First-principles data

DFT (PBEsol) predicts that chromium gallium carbide MAX phase [P63/mmc] has a density of states within about 0.2 eV of the Fermi energy of 0.814 states/eV per atom. PBE+D3 gives the tetragonal Ga2AlP3(100) surface [I-4m2] (film thickness 3.9 Å) an IP of 5.6 eV. DFT (PBEsol) gives TiAgAl2 [P4/mmm] a cell parameter a of 2.872 Å, a unit-cell parameter c of 7.683 Å, a D_calc of 5.496 g/cm³, a mean NN distance of 2.792 Å and a minimum atomic pair distance r_min of 2.789 Å. r2SCAN meta-GGA predicts that a substitutional Ag impurity at the Ni site in monoclinic FeNi4 [C2/m] (on 1 of 24 sublattice sites) has a density of states within about 0.4 eV of the Fermi energy of 0.938 states/eV per atom, a spin polarization P close to the Fermi level of -69.43 %, a net magnetic moment of the simulation cell (spin only) of 34.54 μ_B and a largest on-site spin moment of 3.154 μ_B. DFT (PBE) predicts that the (001) surface of B20 PtAl [P213] (7.3 Å film) has a density of states within about 0.2 eV of the Fermi energy of 0.318 states/eV per atom. DFT (PBE) predicts that a substitutional C impurity at the N site (next to 3 Hf and 3 Ti) in rhombohedral HfZr2TiN4 [R3m] (on 1 of 16 sublattice sites) has a density of states within about 0.4 eV of the Fermi energy of 0.342 states/eV per atom. DFT (PBEsol) gives the orthorhombic TaWSi4(010) surface [Cmmm] (film thickness 8.0 Å) a mean NN distance of 2.535 Å, a height difference between the highest and lowest nuclei in the film of 6.383 Å and a minimum atomic pair distance r_min of 2.514 Å. DFT (PBEsol) predicts that P substituting for O in SrPd3O4 [Pm-3n] (1 in 16) has a density of states within about 0.4 eV of the Fermi energy of 0.276 states/eV per atom. PW91 gives Zn2Cd2S3Se [Cm] an effective mass of electrons of 0.13 m_e. r2SCAN meta-GGA gives a neutral Ar interstitial in wurtzite SiGe [P63mc] (36-atom cell) a calculated largest spacing between adjacent energy levels near the Fermi level of 0.643 eV and a calculated energy of the lowest unoccupied state relative to the highest occupied state of 0.643 eV. In the lab, Si0.5Ge0.5 (alloy, amorphous) shows an optical gap of 1.43 eV (film, hydrogenated a-Si,Ge:H, about 50 at.% Ge, magnetron sputtered, Tauc plot). DFT-LDA gives a (10-10) slab of ScAgGe (thickness ≈ 8 Å, indices referred to the ordered cell, Au substituted for the outermost Ag) a calculated energy band gap of 0.0 eV. DFT (PBEsol) predicts that a substitutional N impurity at the O site (next to 1 Zr) in tetragonal PZT 50/50 [P4mm] (on 1 of 18 sublattice sites) has a substitutional energy of 5.2 eV.